First-principles data

(0001) surface of β-Si3N4 with 6.0 NH2 nm⁻² and 6.0 NH nm⁻², etch step (*N)2(*NH)Si(NH2) + HF(g) + HF(g) → (*N)2(*NH)SiF + HF(g) + NH3(g) (HF replacing NH2, with a second HF as the proton's relay), 1.50 nm² cell | transition-state theory on r²SCAN+rVV10 (remark: this method missed its lab check on barriers; a higher saddle may lie on the way; the saddle covers only a later part of the step) | log10 of the unimolecular rate constant in s⁻¹ at 25 °C, adsorbed state to transition state: -7.5 | log10 of the unimolecular rate constant in s⁻¹ at 250 °C, adsorbed state to transition state: 1.2 | log10 of the unimolecular rate constant in s⁻¹ at 600 °C, adsorbed state to transition state: 5.9
clean Ru(0001), band of the bend of CH bonded to two C and O (2 modes per cell) at the reacting site after the step AlMe2(OiPr) → AlMe(OiPr)* + Me*, 1.0 nm² cell | PBEsol (remark: such values missed their lab check in r2SCAN+rVV10; the product may have lower forms) | ω_harm (intensity-weighted mean): 1278 cm⁻¹
reaction SiH2Cl2* → SiHCl2* + H* on Ni-terminated δ-Ni2Si(100) (axes b < a < c) precovered with 5.7 CO per nm², 1.05 nm² cell | harmonic transition-state theory on rev-vdW-DF2 (remark: this method missed its lab check on clean surfaces' barriers; the layer rearranges into a higher form than its reference, and a lower one may exist; an adsorbed state may be short-lived) | 200 °C forward rate constant, log10(k/s⁻¹): 13.0 | 300 °C forward rate constant, log10(k/s⁻¹): 13.0 | 400 °C forward rate constant, log10(k/s⁻¹): 13.1
unfunctionalized AlN(10-10), ordered monolayer of the thiol C6H6S (R-SH → RS* + H*, R = phenyl, H* on a surface anion) | r²SCAN+rVV10 on rev-vdW-DF2 geometries (remark: this kind of calculation missed its lab check) | grafting density σ with minimum energy per molecule (σ = 2.59, 3.24 or 4.32): 2.59 molecules/nm²
bare Mo(110), surface Mo atom (bonded to 10 Mo, and to W of the adsorbate; level with the adsorbate-free surface's top heavy atom) beside reacted W(NtBu)2(NMe2)2 (split into C10H24N3W (on Mo) and C2H6N (on Mo)), coverage 0.65 per nm² | r²SCAN ΔSCF on r²SCAN+rVV10 geometries (remark: its lab check passed, but had no case like this; other products may be lower) | Mo 3d5/2 core-level binding energy relative to EF (calibrated against one experimental peak): 227.59 eV | Mo 3d5/2 binding energy shift relative to the substrate peak: -0.30 eV | Mo 3d5/2 initial-state shift vs. the substrate line: -0.33 eV | screening component of the substrate-referenced molybdenum 3d5/2 binding-energy shift: 0.03 eV
reconstructed NH2-bearing α-cristobalite SiO2(101) with F in place of 3.7 NH2 per nm², 1.63 nm² cell | rev-vdW-DF2//r²SCAN+rVV10 (remark: the surface is metastable, as it has a lower form) | vacuum-level shift ΔE_vac from the unmodified surface, with the slab-interior potential as reference: 1.85 eV
dimerized Ge(100)-(2×1) with one terminal Ge-H bond per dimer atom, etch step (*Ge)2(*GeH)GeBr + HF(g) → (*Ge)2GeBrF + *GeH2 (HF breaking the Ge-Ge dimer bond), 1.28 nm² cell | HSE06-D3(BJ)//r²SCAN+rVV10 (remark: its k-points omit Γ, so the gap may be too wide) | calculated electronic gap of the starting thin slab model, counting surface states: 1.75 eV | vacuum-referenced highest occupied eigenvalue of the slab prior to the step: -5.41 eV | pre-reaction lowest unoccupied energy level of the slab with respect to vacuum: -3.66 eV | calculated band gap of the thin slab at the transition state, including surface states: 1.49 eV | calculated band gap of the thin slab with adsorbed products, including surface states: 1.85 eV
Bi_2/RuO2(110) (clean surface), lowest form found, unreacted with the surface | PBEsol (remark: the same calculation in r2SCAN+rVV10 missed its lab check; includes a change of the slab's own moment; the slab's magnetism may be an artefact) | cluster binding energy per atom vs. separated adatoms on the surface (positive = bound): 0.46 eV | dissociation energy for loss of one atom as an isolated adatom: 0.91 eV | per-atom atomisation energy of the adsorbed cluster into gas-phase atoms, leaving the clean slab: 3.18 eV